crystal	space group	method	K0 [GPa]
tetragonal CoHg2MgTe4	I-42m	r2SCAN	42